Task: estimate the r2SCAN+rVV10 result for an orthorhombic (Pca2_1) Hf₀.₅Zr₀.₅O₂(001) ferroelectric capacitor with Mo(110) electrodes at zero bias (8 cation planes thick, ordered alloy, bcc Mo strained to fit the film, abrupt single-domain model, polarization counted from cubic fluorite, with Sr in place of all the outermost cations and 1 O removed for each outermost cation at its top interface, polarized toward the top interface) (remark: not checked against measurements; the film became distorted at an interface).
Answer: out-of-plane polarization in the film's middle as a share of the bulk's 118 %

Q: What does r2SCAN-D4/SMD//B3LYP-D4 give for aqueous hydrolysis of the silicon–nitrogen bond by H2O in silicon nitride modeled as the Si(NH₂)₂(OH)-NHSiH₃ cluster (with 1 more explicit water, in pure H2O, adduct-forming associative path) (remark: this method missed its lab check; ωB97M-V's Si-N barriers are far below those from measured etch rates)?
A: The Gibbs energy barrier at 25 °C (largest rise from the reactants or any minimum reached first) is 56.5 kJ/mol and the log10 of the Eyring rate per bond in s⁻¹ (25 °C, in pure water) is 2.9.